Crystal & Symmetry & Case & Method & Remark & Result \\
\hline
FeNaF$_{3}$ & Cmcm & [010] axis strained uniaxially by +2% & SevenNet-0 (machine-learned potential) & doubtful: it relaxed to a cell whose proportions differ from the given one's by over 8% & elastic strain energy 0.831 meV atom⁻¹; longitudinal stress in uniaxial tension (+) or compression (−) 1.084 GPa \\
Fe$_{2}$YbGe$_{2}$ & I4/mmm & FM & r2SCAN+rVV10 & - & magnetization M 0.99 μ_B/atom \\
N$_{2}$O & Pnma & [001]–[100] shear strain: +1.12% & DD-r2SCANH & - & calculated band-gap energy 10.87 eV \\
NaP$_{3}$O$_{8}$ & C2/m & [001] axis strained uniaxially by -1% & QSGW & - & calculated band-gap energy 9.47 eV \\
Y2BiO2 & I4/mmm & - & HSE06 hybrid DFT & - & N(E) within ~0.2 eV of E$_{F}$ 0.101 states/eV per atom \\
Pt$_{8}$Hf & I4/mmm & - & PET-OMat-S (machine-learned potential) & - & E$_{form}$ -0.54 eV per atom \\
CsPo & Pbam & +1% biaxial strain in the (001) plane & DFT (PBEsol) & - & hole eff. mass (directional harmonic avg.) 0.456 m0; elastic strain energy 0.394 meV atom⁻¹; average in-plane stress (σ$_{xx}$ + σ$_{yy}$)/2 (tensile > 0) 0.184 GPa \\
Sn$_{2}$MgSe$_{3}$ & C2/m & ordered Imm2 structure & HSE06 hybrid DFT & - & relative energy vs. Immm ordering 0.002 meV atom⁻¹ \\